Simulation summary

Calculations on the (001) surface of Ba4BiAs in P4/nmm with DFT-PBE yield a work function of 1.88 eV.
Calculations on Cd2SnF6 in P-31m with DFT-HSE06 yield a theoretical smallest direct band-gap energy Eg,dir of 3.89 eV.
Calculations on HfO2: the (−111) surface of monoclinic HfO2 with 4 H added and 1 O removed, structure 71fbc5 with PBEsol yield an E − E_start of -0.71 eV.
With DD-RSH-CAM with spin-orbit coupling, we obtain for Li3AgCl4 in P-43m a theoretical energy gap of 7.54 eV.